DFT results

formula	symmetry	theory	result
MgZr6Zn23	Fm-3m	r²SCAN	L* 77; redness (a*) 3; b* value 4; chroma in the CIE L*a*b* colour space 4
ErPtSb	#216	r²SCAN	energy spacing of the two uppermost valence bands 0.00 eV
C<sub>2</sub>H<sub>3</sub>KN<sub>4</sub>O<sub>4</sub>	#14	r²SCAN+rVV10	conduction-band density-of-states effective mass 12 mₑ; conduction band effective density of states N<sub>c</sub> at 300 K 1e+21 per cm³; energy of the next conduction band above the lowest one 0.00 eV; hole effective mass m<sub>h</sub>* 6.6 mₑ; m*<sub>DOS</sub>,h 8.2 mₑ; effective DOS N<sub>v</sub> (T = 300 K) 5.9e+20 per cm³
C8H16B2CaN4	Ccce	r²SCAN+rVV10	effective mass of holes in the a direction 3.6 mₑ; effective hole mass along the crystallographic c axis 3.9 mₑ; hole effective mass along the b axis 3.9 mₑ